formula	case	method	remark	result
amorphous multicomponent oxide with In, Ga and Zn cations in a mole ratio of 3:1:1	In atom (with a share of the trapped electrons; neighbours O at 2.15, 2.17, 2.23, 2.32 and 2.33 Å; nearest metal Ga at 3.03 Å; 1.99 Å from the defect) at an O vacancy with one H 2.2 Å away (charge -1; as H on metal; the missing O was bonded to 4 In; the metals nearest to the vacant site are In at 1.8 Å, In at 2.0 Å, In at 2.4 Å, In at 2.6 Å and In at 3.7 Å)	LAK on r²SCAN geometries	such values missed their lab check, which had only other elements; a learned potential made the glass; it may ionize in a larger cell; metals trap two of the electrons, and in HSE06 such forms are almost never as stable as charge +1	quadrupole coupling C_Q of ¹¹⁵In 60 MHz; field-gradient asymmetry η 0.33
In-Ga-O in the amorphous phase (In:Ga at. ratio 2:1)	In atom (bonded to 5 O; 3.84 Å from the defect) at interstitial H (charge -1; as a hydroxyl; nearest metals Ga at 2.6 Å, In at 2.7 Å, In at 2.7 Å, In at 2.8 Å and Ga at 3.0 Å)	HSE06 on r²SCAN geometries	such values missed their lab check, which had only other elements; a learned potential made the glass; it may ionize in a larger cell; metals trap two of the electrons, and in HSE06 such forms are almost never as stable as charge +1	quadrupole coupling C_Q of ¹¹⁵In -342 MHz
In-Zn-O in the amorphous phase (In:Zn at. ratio 1:2)	In atom (bonded to 5 O; to 6 O without the defect; 2.51 Å from the defect) at an O vacancy holding one H (charge +1; as H on metal; the missing O was bonded to 3 In and 2 Zn; nearest metals Zn at 1.9 Å, In at 2.1 Å, In at 2.5 Å, In at 2.7 Å and Zn at 2.7 Å)	LAK on r²SCAN geometries	such values missed their lab check, which had only other elements; a learned potential made the glass	quadrupole coupling C_Q of ¹¹⁵In -213 MHz
amorphous In2O3	In atom (bonded to 6 O; to 5 O without the defect; 3.51 Å from the defect) at an O vacancy holding one H (charge +1; as H on metal; the missing O was bonded to 3 In; nearest metals In at 2.1 Å, In at 2.2 Å, In at 2.3 Å, In at 3.1 Å and In at 3.2 Å)	r²SCAN	such values missed their lab check, which had only other elements; a learned potential made the glass	quadrupole coupling C_Q of ¹¹⁵In 286 MHz; field-gradient asymmetry η 0.38
amorphous In-Ga-Zn oxide (In:Ga:Zn = 3:2:1)	In atom (bonded to 7 O; to 6 O without the defect; 3.46 Å from the defect) at an O vacancy (charge +2; the missing O was bonded to 1 In, 1 Ga and 1 Zn; nearest metals In at 2.2 Å, Ga at 2.5 Å, Zn at 2.7 Å, Zn at 2.7 Å and In at 3.5 Å)	LAK on r²SCAN geometries	such values missed their lab check, which had only other elements; a learned potential made the glass	quadrupole coupling C_Q of ¹¹⁵In 134 MHz
In-Zn-O in the amorphous phase (In:Zn at. ratio 2:1)	In atom (bonded to 6 O at 2.11 to 2.55 Å), quenched, defect-free, sample ID 3	LAK on r²SCAN geometries	such values missed their lab check, which had only other elements; a learned potential made the glass	quadrupole coupling C_Q of ¹¹⁵In -211 MHz
amorphous In-Ga-Zn oxide (In:Ga:Zn = 2:1:3)	In atom (neighbours O at 2.14, 2.18, 2.18, 2.19 and 2.25 Å; H at 1.95 Å; nearest metal Zn at 3.06 Å; 1.95 Å from the defect) at an O vacancy holding one H (charge +1; as H on metal; the missing O was bonded to 3 In and 1 Zn; nearest metals In at 2.0 Å, In at 2.1 Å, Zn at 2.5 Å, In at 2.6 Å and Zn at 3.2 Å)	HSE06 on r²SCAN geometries	such values missed their lab check, which had only other elements; a learned potential made the glass	quadrupole coupling C_Q of ¹¹⁵In 107 MHz; field-gradient asymmetry η 0.55
In-Zn-O in the amorphous phase (In:Zn at. ratio 5:1)	In atom (bonded to 5 O; 3.54 Å from the defect) at an O vacancy (charge 0; the missing O was bonded to 2 In and 1 Zn; nearest metals In at 1.2 Å, In at 2.1 Å, Zn at 2.2 Å, Zn at 3.1 Å and In at 3.4 Å)	r²SCAN	such values missed their lab check, which had only other elements; a learned potential made the glass	quadrupole coupling C_Q of ¹¹⁵In 180 MHz; field-gradient asymmetry η 0.62
amorphous multicomponent oxide with In, Ga and Zn cations in a mole ratio of 2:1:1	In atom (bonded to 6 O; 3.12 Å from the defect) at an O vacancy (charge +2; the missing O was bonded to 2 In and 1 Ga; nearest metals In at 2.0 Å, In at 2.3 Å, Ga at 2.5 Å, In at 3.1 Å and In at 3.4 Å)	HSE06 on r²SCAN geometries	such values missed their lab check, which had only other elements; a learned potential made the glass; includes a lasting rearrangement of the glass	quadrupole coupling C_Q of ¹¹⁵In -182 MHz
amorphous In-Ga-Zn oxide (In:Ga:Zn = 1:2:1)	In atom (bonded to 6 O; 3.84 Å from the defect) at an O vacancy holding one H (charge +1; as H on metal; the missing O was bonded to 1 In and 2 Zn; nearest metals Zn at 1.9 Å, In at 1.9 Å, Zn at 1.9 Å, Ga at 3.5 Å and Ga at 3.7 Å)	r²SCAN	such values missed their lab check, which had only other elements; a learned potential made the glass; includes a lasting rearrangement of the glass	quadrupole coupling C_Q of ¹¹⁵In -85 MHz; field-gradient asymmetry η 0.74
amorphous In-Ga-Zn oxide (In:Ga:Zn = 2:3:1)	In atom (bonded to 6 O at 2.17 to 2.28 Å), defect-free, quenched sample 8	r²SCAN with semicore states	such values missed their lab check, which had only other elements; a learned potential made the glass; the sign means little, as η is near 1	quadrupole coupling C_Q of ¹¹⁵In 97 MHz
In-Ga-O in the amorphous phase (In:Ga at. ratio 3:1)	In atom (bonded to 5 O and 1 H; to 6 O without the defect; 2.16 Å from the defect) at an O vacancy holding two H (charge +2; as one H on metal and a hydroxyl; the missing O was bonded to 4 In; nearest metals In at 2.2 Å, In at 2.2 Å, In at 2.2 Å, In at 2.7 Å and In at 3.8 Å)	LAK on r²SCAN geometries	such values missed their lab check, which had only other elements; a learned potential made the glass	quadrupole coupling C_Q of ¹¹⁵In -178 MHz